DFT results

r²SCAN run on HfV4Mo [F-43m] finished: colour CIELAB (L*) = 85, colour CIELAB (a*) = -2, colour CIELAB (b*) = 4, colour CIELAB (C*) = 5
r²SCAN run on RhIr3Ga4 [P4/mmm] finished: colour CIELAB (L*) = 74, colour CIELAB (a*) = 1, colour CIELAB (b*) = 0.00, colour CIELAB (C*) = 1
r²SCAN run on TiNbMoRh [P4mm] finished: colour CIELAB (L*) = 84, colour CIELAB (a*) = 0.00, colour CIELAB (b*) = 6, colour CIELAB (C*) = 6
r²SCAN run on PdAg8 [I4/mmm] finished: colour CIELAB (L*) = 89, colour CIELAB (a*) = 2, colour CIELAB (b*) = 9, colour CIELAB (C*) = 9
r²SCAN run on TaRhGa [P-62m] finished: colour CIELAB (L*) = 79, colour CIELAB (a*) = 0.00, colour CIELAB (b*) = 0.00, colour CIELAB (C*) = 0.00
r²SCAN run on ordered Mg4In2.5Ga0.5 [I-4] finished: colour CIELAB (L*) = 93, colour CIELAB (a*) = 0.00, colour CIELAB (b*) = 0.00, colour CIELAB (C*) = 0.00
r²SCAN run on LaAuZn4 [Cmcm] finished: colour CIELAB (L*) = 83, colour CIELAB (a*) = 3, colour CIELAB (b*) = 3, colour CIELAB (C*) = 5
r²SCAN run on NiIrSn2 [P-3m1] finished: colour CIELAB (L*) = 78, colour CIELAB (a*) = 1, colour CIELAB (b*) = 7, colour CIELAB (C*) = 7
r²SCAN run on WPd6Au [P4/mmm] finished: colour CIELAB (L*) = 85, colour CIELAB (a*) = 1, colour CIELAB (b*) = 2, colour CIELAB (C*) = 2
r²SCAN run on La2Sc2Ga2O [I4/mmm] finished: colour CIELAB (L*) = 74, colour CIELAB (a*) = 1, colour CIELAB (b*) = 3, colour CIELAB (C*) = 3
r²SCAN run on ZnGa14Sn [P4/mmm] finished: colour CIELAB (L*) = 97, colour CIELAB (a*) = 0.00, colour CIELAB (b*) = 0.00, colour CIELAB (C*) = 0.00
r²SCAN run on Pd2Pt8Sb [C2/m] finished: colour CIELAB (L*) = 86, colour CIELAB (a*) = 0.00, colour CIELAB (b*) = 4, colour CIELAB (C*) = 4